{"formula": "aqueous Si(OH)F2-H + HF2⁻ reaction (Si-H bond broken)", "case": "associative pathway, 3 additional explicit waters, etchant concentration 1 mol/L", "xc": "ωB97M-V/SMD//B3LYP-D4", "remark": "this method missed its lab check", "free energy of the pre-reaction complex with respect to the isolated reactants at 25 °C [kJ mol⁻¹]": 16.3, "Gibbs free energy at 25 °C of adduct intermediate Int1 referenced to the infinitely separated reactants [kJ mol⁻¹]": -9.5, "free energy of the second transition state (Si–F bond formation and hydrogen transfer) with respect to the isolated reactants at 25 °C [kJ mol⁻¹]": 28.3, "ΔG(IM2) relative to isolated reactants (adduct, T = 25 °C) [kJ mol⁻¹]": 25.4, "Gibbs energy of the third transition state relative to the separated reactants (Si-H breaks and H transfer, 25 °C) [kJ/mol]": 39.5, "Gibbs free energy of the product complex relative to the separated reactants at 25 °C [kJ mol⁻¹]": -111.4}
{"formula": "HCN on Co/Si-terminated CoSi2(110)", "xc": "optB88-vdW//rev-vdW-DF2", "remark": "the same calculation in rev-vdW-DF2 missed its lab check", "E_ads (negative if bound) [eV]": -1.39, "formation energy referenced to gas-phase CH4, NH3 and H2 [eV]": 1.71}